OH-terminated α-cristobalite SiO2(101) with 4.9 single Si-OH groups per nm², band of the Si-O stretch of OH bonded to Si (the lower in wavenumber of 2 such; 2 modes per cell) at the reacting site after the step O-SiMe3* + Sn(NMe2)4 → O-Sn(NMe2)3* + SiMe3(NMe2) (earlier: SiMe3(NMe2) binds at O-H and loses NMe2 as HNMe2), 1.6 nm² surface cell by PBEsol (remark: not checked against measurements; the product may have lower forms; rough, from few k-points) -> IR intensity per cell summed over both in-plane directions 280 km/mol
NH2/NH-terminated β-Si3N4(0001) (6.0 NH2 nm⁻², 6.0 NH nm⁻²), band of the antisymmetric N-C stretch of CH3 bonded to N (one mode per cell) at the reacting site after the step N-H* + SiMe2(NMe2)2 → N-SiMe2(NMe2)* + HNMe2, 1.5 nm² surface cell by rev-vdW-DF2 (remark: not checked against measurements; the product may have lower forms) -> infrared intensity I_⊥ (per cell, field perpendicular to the surface plane) 3.6 km/mol
otherwise H-terminated Si(110), band of the Si-H stretch of SiH bonded to three Si (the lower in wavenumber of 2 such; one mode per cell) at the reacting site after the step GaCl3(g) → GaCl2* + Cl* (at two bonded surface atoms (bare Si and bare Si)), 1.3 nm² surface cell by PBEsol (remark: not checked against measurements; the product may have lower forms) -> infrared intensity I_⊥ (per cell, field perpendicular to the surface plane) 4.8 km/mol
amorphous InGaZnO4 surface model (OH coverage = 6.9 nm⁻²), band of the O-H stretch of weakly hydrogen-bonded OH bonded to Ga (one mode per cell) at the reacting site before the step O-H* + O-SiH2(NHtBu)* → (O)2SiH2* + tBuNH2 (earlier: SiH2(NHtBu)2 binds at O-H and loses NHtBu as tBuNH2), 1.2 nm² surface cell by r2SCAN+rVV10 (remark: not checked against measurements; one small patch, and a learned potential made the glass) -> infrared intensity I_⊥ (per cell, field perpendicular to the surface plane) 17 km/mol